First-principles data

Crystal  Space group  Case  Functional  Remark  Result
α-Al2O3  R-3c  substitutional yttrium on the aluminum site paired with substitutional yttrium on the aluminum site, lowest-energy configuration for each charge state  DFT (r2SCAN)  not checked against measurements  ε(+/0) − E_v 0.09 eV; pressure coefficient of ε(+1/0) − E_V 0 meV/GPa; pressure derivative of the (+1/0) level depth below the conduction-band minimum 49 meV/GPa
beta-SiC  -  interstitial hydrogen, net magnetization 1 μB (q = 0), 0 μB (q = -1), metastable geometry for q = 0  hybrid DFT (HSE06)  one charge is never the lowest (negative U)  acceptor ionization energy (0/-) 1.03 eV; E_c − ε(0/-) 1.19 eV
β-Si3N4  P63/m  Mg on Si's site next to Ti on Si's site, net spin 0 μB at charge -2 and 1 μB at charge -3  DD-r2SCAN  the pair isn't bound at some charges  ε(2-/3-) − E_v 5.42 eV; E_c − ε(2-/3-) 1.53 eV
BN  F-43m  boron interstitial, net magnetization 0 μB (q = +1), 1 μB (q = 0), metastable geometry for q = +1  HISS  this method missed its lab check  ε(+/0) − E_v 3.25 eV; donor ionization energy (+/0) 3.40 eV
zinc-blende AlAs  -  substitutional silicon on the aluminum site paired with an aluminum monovacancy, lowest-energy configuration for each charge state  DFT (r2SCAN)  not checked against measurements  ε(-/2-) − E_v 0.93 eV; pressure coefficient of ε(-1/-2) − E_V -3 meV/GPa; pressure derivative of the (-1/-2) level depth below the conduction-band minimum -17 meV/GPa
monoclinic HfO2  P21/c  vacancy of O next to interstitial H, on the O site with 3 Hf neighbours at a mean 2.08 Å, net spin 1 μB at charge 0 and 0 μB at charge -1, in a metastable form at charge -1  HISS  one charge is never the lowest (negative U); this method missed its lab check  acceptor ionization energy (0/-) 5.89 eV; E_c − ε(0/-) 0.68 eV
cubic Y2O3  Ia-3  Sc on Y's site, on the Y site with 6 O neighbours at a mean 2.28 Å, net spin 0 μB at charge 0 and 1 μB at charge -1  DFT (r2SCAN)  the host itself traps this carrier about as well; this method missed its lab check  acceptor ionization energy (0/-) 4.63 eV; E_c − ε(0/-) 0.04 eV
wurtzite ZnO  P63mc  Ag on Zn's site next to a vacancy of O, net spin 1 μB at charge +2 and 0 μB at charge +1  hybrid DFT (HSE06)  -  ε(2+/+) − E_v 0.25 eV; E_c − ε(2+/+) 2.30 eV